At the MACE-MPA-0 (machine-learned potential) level, Ca3 Se4 Sn1 [P4/mmm] shows a single-crystal elastic constant C44 of 18.73 GPa, a Poisson's ratio from the Hill-averaged bulk and shear moduli of 0.256, a polycrystalline P-wave velocity of 4.413 km/s, a vt (polycrystal) of 2.528 km/s and a Debye temperature from elastic wave velocities of 278.6 K.
At the EAM (force field) level, Co3 Cu4 Ti3 [P3m1] (remark: doubtful: it relaxed to a cell whose proportions differ from the given one's by over 8%) shows a single-crystal elastic constant C44 of 36.07 GPa, a Poisson's ratio from the Hill-averaged bulk and shear moduli of 0.350, a polycrystalline P-wave velocity of 4.585 km/s, a vt (polycrystal) of 2.202 km/s and a Debye temperature from elastic wave velocities of 308.9 K.
According to PBEsol, HfTiCl6 [Fm-3m] has a single-crystal elastic constant C44 of 14.40 GPa, a maximum spin magnetic moment on a single atom of 1.169 μ_B, a Poisson's ratio from the Hill-averaged bulk and shear moduli of 0.264, a polycrystalline P-wave velocity of 5.007 km/s, a vt (polycrystal) of 2.837 km/s and a Debye temperature from elastic wave velocities of 306.0 K.
According to PET-OMAD-S (machine-learned potential), Al4 As3 Ga2 N3 [P3m1] has a single-crystal elastic constant C44 of 26.55 GPa, a Poisson's ratio from the Hill-averaged bulk and shear moduli of 0.365, a polycrystalline P-wave velocity of 5.551 km/s, a vt (polycrystal) of 2.561 km/s and a Debye temperature from elastic wave velocities of 339.9 K.
According to SevenNet-0 (machine-learned potential), Ag3 Pt2 Y3 [P6̄2m] has a single-crystal elastic constant C44 of 24.78 GPa, a Poisson's ratio from the Hill-averaged bulk and shear moduli of 0.378, a polycrystalline P-wave velocity of 3.524 km/s, a vt (polycrystal) of 1.562 km/s and a Debye temperature from elastic wave velocities of 186.0 K.
According to PET-MAD-S 1.6+D3(BJ) (machine-learned potential), C5 P4 [R3c] has a single-crystal elastic constant C44 of 3.83 GPa and a Poisson's ratio from the Hill-averaged bulk and shear moduli of 0.167.
According to SevenNet-l3i5 (machine-learned potential), O6 Ta1 Ti2 [P312] has a single-crystal elastic constant C44 of 92.36 GPa, a Poisson's ratio from the Hill-averaged bulk and shear moduli of 0.287, a polycrystalline P-wave velocity of 6.839 km/s, a vt (polycrystal) of 3.735 km/s and a Debye temperature from elastic wave velocities of 558.8 K.
At the PET-MAD-S 1.6 (machine-learned potential) level, Hg2MgSeTe2 [P3m1] shows a single-crystal elastic constant C44 of 11.29 GPa, a Poisson's ratio from the Hill-averaged bulk and shear moduli of 0.358, a polycrystalline P-wave velocity of 3.011 km/s, a vt (polycrystal) of 1.417 km/s and a Debye temperature from elastic wave velocities of 148.8 K.
At the PET-OMat-S (machine-learned potential) level, Cd3 Ga1 In4 Zr8 [I4/mmm] shows a single-crystal elastic constant C44 of 74.07 GPa, a Poisson's ratio from the Hill-averaged bulk and shear moduli of 0.353, a polycrystalline P-wave velocity of 4.083 km/s, a vt (polycrystal) of 1.948 km/s and a Debye temperature from elastic wave velocities of 234.3 K.
At the PET-OMat-S (machine-learned potential) level, Te1 Ti2 [P6₃/mmc] shows a single-crystal elastic constant C44 of 66.35 GPa, a Poisson's ratio from the Hill-averaged bulk and shear moduli of 0.263, a polycrystalline P-wave velocity of 4.994 km/s, a vt (polycrystal) of 2.833 km/s and a Debye temperature from elastic wave velocities of 344.0 K.
At the r²SCAN level, ordered Sn₀.₅Ge₂.₅N₄ [F4̄3m] shows a single-crystal elastic constant C44 of 210.4 GPa, a Poisson's ratio from the Hill-averaged bulk and shear moduli of 0.236, a theoretical Vickers hardness (Hv, empirical model) of 22.41 GPa, a polycrystalline P-wave velocity of 7.991 km/s, a vt (polycrystal) of 4.697 km/s and a Debye temperature from elastic wave velocities of 708.4 K.
According to PET-MAD-S 1.6 (machine-learned potential), Ge3 Pb2 Se5 [R3̄m] has a single-crystal elastic constant C44 of 46.70 GPa, a Poisson's ratio from the Hill-averaged bulk and shear moduli of 0.259, a polycrystalline P-wave velocity of 3.784 km/s, a vt (polycrystal) of 2.157 km/s and a Debye temperature from elastic wave velocities of 243.2 K.
According to PET-OMat-S (machine-learned potential), LaCrO4 [I41/a] has a single-crystal elastic constant C44 of 42.41 GPa, a Poisson's ratio from the Hill-averaged bulk and shear moduli of 0.351, a polycrystalline P-wave velocity of 5.760 km/s, a vt (polycrystal) of 2.761 km/s and a Debye temperature from elastic wave velocities of 386.6 K.
At the EAM (force field) level, Cu5Al3 [P3m1] shows a single-crystal elastic constant C44 of 20.37 GPa, a Poisson's ratio from the Hill-averaged bulk and shear moduli of 0.384, a polycrystalline P-wave velocity of 4.219 km/s, a vt (polycrystal) of 1.831 km/s and a Debye temperature from elastic wave velocities of 256.9 K.
According to PET-OMat-S (machine-learned potential), Ag1 P1 Pt5 [P4/mmm] has a single-crystal elastic constant C44 of 37.96 GPa, a Poisson's ratio from the Hill-averaged bulk and shear moduli of 0.395, a polycrystalline P-wave velocity of 3.891 km/s, a vt (polycrystal) of 1.619 km/s and a Debye temperature from elastic wave velocities of 217.2 K.
At the SevenNet-0 (machine-learned potential) level, Au1 Pt1 Ti1 [I4mm] shows a single-crystal elastic constant C44 of 44.17 GPa and a Poisson's ratio from the Hill-averaged bulk and shear moduli of 0.425.
According to PET-OMat-S (machine-learned potential), Cu1 Fe1 Ni6 [P4/mmm] has a single-crystal elastic constant C44 of 127.8 GPa, a Poisson's ratio from the Hill-averaged bulk and shear moduli of 0.294, a polycrystalline P-wave velocity of 5.854 km/s, a vt (polycrystal) of 3.163 km/s and a Debye temperature from elastic wave velocities of 473.0 K.
According to PET-OMat-S (machine-learned potential), O5 Pt2 Y2 [P4₂/m] has a single-crystal elastic constant C44 of 28.45 GPa, a Poisson's ratio from the Hill-averaged bulk and shear moduli of 0.361, a polycrystalline P-wave velocity of 4.644 km/s, a vt (polycrystal) of 2.168 km/s and a Debye temperature from elastic wave velocities of 310.0 K.
At the SevenNet-0 (machine-learned potential) level, Rh3 Ta1 [P6₃/mmc] shows a single-crystal elastic constant C44 of 34.89 GPa, a Poisson's ratio from the Hill-averaged bulk and shear moduli of 0.417, a polycrystalline P-wave velocity of 4.740 km/s, a vt (polycrystal) of 1.784 km/s and a Debye temperature from elastic wave velocities of 244.7 K.
According to r²SCAN, Al1 As1 Ga1 Sb1 [P3m1] has a single-crystal elastic constant C44 of 29.83 GPa, a Poisson's ratio from the Hill-averaged bulk and shear moduli of 0.254, a theoretical Vickers hardness (Hv, empirical model) of 5.391 GPa, a polycrystalline P-wave velocity of 4.819 km/s, a vt (polycrystal) of 2.768 km/s and a Debye temperature from elastic wave velocities of 308.4 K.
At the rVV10 level, Ge3 U1 [Pm3̄m] shows a single-crystal elastic constant C44 of 68.47 GPa, a Poisson's ratio from the Hill-averaged bulk and shear moduli of 0.265, a polycrystalline P-wave velocity of 4.180 km/s, a vt (polycrystal) of 2.362 km/s and a Debye temperature from elastic wave velocities of 291.9 K.
According to SevenNet-l3i5 (machine-learned potential), RbKNaAs [P63mc] has a single-crystal elastic constant C44 of 8.91 GPa, a Poisson's ratio from the Hill-averaged bulk and shear moduli of 0.266, a polycrystalline P-wave velocity of 3.063 km/s, a vt (polycrystal) of 1.729 km/s and a Debye temperature from elastic wave velocities of 174.4 K.
At the PET-OMat-S (machine-learned potential) level, Al6 Co1 [R3̄m] shows a single-crystal elastic constant C44 of 27.96 GPa, a Poisson's ratio from the Hill-averaged bulk and shear moduli of 0.342, a polycrystalline P-wave velocity of 6.234 km/s, a vt (polycrystal) of 3.058 km/s and a Debye temperature from elastic wave velocities of 412.6 K.
At the SevenNet-l3i5 (machine-learned potential) level, Fe2 Ge1 Zn3 [P6₃/mmc] shows a single-crystal elastic constant C44 of 10.76 GPa, a Poisson's ratio from the Hill-averaged bulk and shear moduli of 0.428, a polycrystalline P-wave velocity of 4.784 km/s, a vt (polycrystal) of 1.699 km/s and a Debye temperature from elastic wave velocities of 238.6 K.